First-principles data

Calculations on MnHgSeTe (11-20) (P3m1, trigonal) (6.6 Å film) with HSE06 (remark: not the ground state) yield a largest local spin magnetic moment μ_spin of 4.484 μ_B.

With PBE, we obtain for SrZrO₂ (11-20) (R3m, rhombohedral) (3.6 Å film) (remark: doubtful: it includes the strain energy of another functional's geometry) a surface energy σ of 0.59 J m⁻².